| Compound | Symmetry | System | Theory | Remark | Result |
|---|---|---|---|---|---|
| NbCrSe$_{5}$ | P2$_{1}$/m | - | r2SCAN+rVV10 | - | E$_{f}$ -0.77 eV per atom |
| Ga$_{2}$MnMgO$_{6}$ | R3 | (10$\bar{1}$7)-oriented surface, terminated by O over Ga (out of MgGa), O and GaO, from the bulk band edges | DFT-HSE06 | - | ionization potential (IP) 8.79 eV |
| AlBeNa$_{3}$Si$_{2}$O$_{8}$ | P2$_{1}$2$_{1}$2 | (001)-oriented surface, terminated by BeO$_{2}$ over 2 Na, from the bulk band edges | DFT-HSE06 | - | ionization potential (IP) 7.00 eV |
| BaWO4 | P21/c | F on O's site, site 4e at 0.14 0.75 0.71 | r2SCAN with HSE06 band edges | further charges may be stable | PL band width W(300 K) for hole capture by the 0 state 0.67 eV |
| Pb$_{4}$AuRb$_{3}$ | Pmmn | (100)-oriented surface, terminated by Pb over Rb$_{3}$AuPb$_{2}$ | DFT-r2SCAN | - | E$_{SS}$ − E$_{V}$ (filled surface states) 0.26 eV; half the trace of the surface stress tensor (tensile positive) 0.0 N/m |
| C-type dysprosia | - | Fe at an interstitial site (Fe$_\text{i}$) | DD-RSH-CAM | 4f levels left out | ε(2+/3+) − E$_{v}$ 2.94 eV; E$_{c}$ − ε(2+/3+) 3.97 eV; ε(+/2+) − E$_{v}$ 5.16 eV; E$_{c}$ − ε(+/2+) 1.76 eV; ε(0/+) − E$_{v}$ 6.22 eV; E$_{c}$ − ε(0/+) 0.69 eV |
| ordered CdGeAs$_{1.5}$P$_{0.5}$ | C2 | vacancy on the Cd sublattice (V$_\text{Cd}$) | DD-RSH-CAM | - | ε(2-/0) − E$_{v}$ 0.13 eV; E$_{c}$ − ε(2-/0) 0.76 eV |
| CoMo$_{2}$B$_{2}$ | Immm | (001)-oriented surface, terminated by a half-occupied layer of Mo over Mo and, on the other side, terminated by a half-occupied layer of Mo over CoB$_{2}$ | DFT-r2SCAN | - | mean surface energy γ 3.91 J m-2; azimuthally averaged mean surface stress (tensile > 0) 2.5 N/m |
| RhSrTeO$_{6}$ | P$\bar{3}$1c | (10$\bar{1}$0)-oriented surface, terminated by Te (out of RhTe) over a half-occupied layer of O, a half-occupied layer of O, Rh (out of RhTe) and Sr$_{2}$O$_{4}$, from the bulk band edges | DFT-HSE06 | - | ionization potential (IP) 7.20 eV |
| bismuth oxide iodide | P4/nmm | - | DFT-HSE06 | - | calculated monolayer energy gap 2.34 eV |
| Zr5Sn3 | P63/mcm | neutral Sn vacancy, Sn-rich | DFT-r2SCAN | - | E$_{f}$ (unrelaxed) 4.26 eV |
| Zn$_{2}$CdS$_{3}$ | Cc | antisite S on the Zn sublattice (S$_\text{Zn}$), site at 0.0 0.25 0.5, multiplicity 4, Wyckoff letter a | r2SCAN with HSE06 band edges | - | number of unpaired electrons in the +2 charge state 0.00; number of unpaired electrons in the +1 charge state 1; number of unpaired electrons in the 0 charge state 0.00; number of unpaired electrons in the -1 charge state 1; number of unpaired electrons in the -2 charge state 0.00 |
| IrAl$_{2}$In$_{2}$Ba$_{5}$O$_{13}$Cl | P6$_{3}$/mmc | (10$\bar{1}$0)-oriented surface, terminated by Ba$_{4}$Al$_{2}$O$_{3}$Cl over 2 O | DFT-r2SCAN | - | E$_{SS}$ − E$_{V}$ (filled surface states) 0.29 eV; half the trace of the surface stress tensor (tensile positive) 0.4 N/m |
| rock-salt titanium carbide | - | vacancy-mediated N diffusion on the C sublattice | DFT-r2SCAN | - | E$_{m}$ (3D) 3.94 eV; energy of the highest-lying transition state in which the impurity atom moves 3.94 eV |
| ScCrC2 | P63/mmc | (10-10) surface, ending in Cr (out of CrC2) over 2 C (out of CrC2) and 2 Sc | DFT-r2SCAN | - | m$_{loc}$ of the uppermost Cr sites 2.47 μB |
| monoclinic ZrO2 | P21/c | Al on Zr's site next to Sc on Zr's site | DFT-HSE06 | the host may rearrange around Al_Zr–Sc_Zr(0); the host may rearrange around Al_Zr(+1); the host may rearrange around Sc_Zr(+1) | pairing energy (positive if bound) for Fermi level at the host's own trapped hole's level 0.59 eV |
| anatase titanium dioxide | I4$_{1}$/amd | pair made of a Mg-for-Ti substitution and a Mg-for-Ti substitution (Mg$_\text{Ti}$–Mg$_\text{Ti}$) | DFT-HSE06 | the host may rearrange around Mg_Ti–Mg_Ti(0); the host may rearrange around Mg_Ti(+2) | pairing energy (positive if bound) for Fermi level at the host's own trapped hole's level 0.26 eV |
| 4H-silicon carbide | - | H diffusing interstitially, charge state +1 | DFT-r2SCAN | - | migration barrier in the (0 0 1) plane 0.54 eV; activation barrier for 3D migration (upper bound) 0.71 eV |
| SnSc$_{3}$B | Pm$\bar{3}$m | (100)-oriented surface, terminated by ScSn over Sc$_{2}$B | DFT-r2SCAN | - | workfunction 3.78 eV |
| In$_{0.378}$Ga$_{0.622}$Sb | F$\bar{4}$3m | random alloy | DFT-HSE06 | - | E$_{c}$(L) − E$_{VBM}$ 1.00 eV |
| FeB-type titanium monosilicide | Pnma | dilute Ag solute | DFT-r2SCAN | it replaces Si | heat of solution ΔH$_{sol}$ at the solubility limit 2.00 eV; solute misfit volume 8.2 Å³ per solute atom |
| NaCl-type barium sulfide | - | vacancy on the Ba sublattice (V$_\text{Ba}$), Δμ at the growth limit of lowest defect ΔH$_{f}$ | r2SCAN+rVV10 with HSE06 band edges | further charges may be stable | formation energy (E$_{F}$ = E$_{g}$/2) 1.79 eV |
| Ti$_{2}$NdLiO$_{6}$ | Pmc2$_{1}$ | (100)-oriented surface, terminated by a half-occupied layer of LiO over O | DFT-r2SCAN | - | outward relaxation of surface Li atoms relative to the slab center -0.48 angstrom; outward relaxation of surface O atoms relative to the slab center 0.03 angstrom |
| CuNdS$_{2}$ | P2$_{1}$/c | Mg-for-Cu substitution (Mg$_\text{Cu}$), Δμ at the growth limit of lowest defect ΔH$_{f}$ | r2SCAN with HSE06 band edges | - | formation energy (E$_{F}$ = E$_{g}$/2) 1.05 eV |